DFT results

Formula	Space group	System	measured	Method	Remark	Conduction-band effective mass [m_e]
Si3CO8	No. 5	+1.5% equibiaxial strain in (001)	-	PBEsol	-	0.53
Suzuki phase Li6MgF8	-	+2% biaxial strain parallel to (110), zero out-of-plane strain	-	PBEsol	-	0.73
ordered W0.5Mo0.5SeTe	No. 187	+2.4% biaxial strain parallel to (0001), zero out-of-plane strain	-	rev-vdW-DF2	doubtful: the gap is so narrow that the bands may be inverted	0.65
WO3	No. 221	+0.5% equibiaxial strain in (001)	unstrained WO3 (P21/c): electron mass = 0.9 m_e (298 K, approximate value)	PBEsol	doubtful	0.23